Compound  Space group  System  Theory  Result
tetragonal Ca₄MgSe₅  I4/m, no. 87  -  G0W0 with spin-orbit coupling  calculated E_g 4.04 eV
hexagonal LiO₂V  P6₃/mmc, no. 194  -  the study of doping limits (r²SCAN, against HSE06's band edges)  p-type doping limit relative to the valence band maximum -0.69 eV; n-type doping limit below the conduction band minimum -0.42 eV
orthorhombic F₅LiZn₂  Cmcm, no. 63  -  r²SCAN  mass density 3.99 g/cm³; energy relative to competing phases 39 meV per atom; cohesive energy of the solid 3.81 eV per atom
orthorhombic S₂Sc₂Se  Immm, no. 71  point defect Mg_Sc  r²SCAN, against HSE06's band edges  donor depth below E_c 2.00 eV; deepest defect level measured from the nearest band edge 0.23 eV; energy of the defect's acceptor level (E_VBM = 0) 0.23 eV